DFT results

Task: estimate the r2SCAN result for the Ge_Al–Hᵢ pair in AlN (charge state 0, Cs symmetry).
Answer: H-Ge bond distance at the defect site 1.707 Å and total spin magnetic moment 0 μ_B